Simulation summary

At the r2SCAN level, O on As's site at the As core of the 90° Shockley partial in AlAs (F-43m) (Burgers vector 1/6⟨112⟩, line along ⟨110⟩, glide plane (111), core structure: glide set, with the double-period reconstruction, one defect per 16.1 Å of line) shows a nearest-neighbor distance of O in bulk, q = +1 of 1.93 angstrom and a net charge on the oxygen atom from Löwdin population analysis, for the bulk defect with total charge +1 of -0.80 e.